DFT results

Ti-alloyed polar Pca2₁ HfO₂ with Ti on 6.25% of cation sites, 0 GPa, Hf₃₀Ti₂O₆₄ quasirandom supercell, single configuration, single domain, 1-axis on the long axis, 3-axis on the polarization vector as defined from cubic fluorite
functional: DFT-LDA
remark: not checked against measurements
second-order elastic constant C44: 94 GPa
second-order elastic constant C55: 98 GPa
second-order elastic constant C66: 142 GPa

polar orthorhombic (Pca21) ZrO2 with N on 3.12% of the anion sites and F on 3.12% of the anion sites, stress-free, Zr32O60N2F2 cell, single domain, axis 1 the long one and 3 along the polarization as counted from fluorite
functional: r2SCAN meta-GGA
remark: not checked against measurements
second-order elastic constant C44: 83 GPa
second-order elastic constant C55: 82 GPa
second-order elastic constant C66: 117 GPa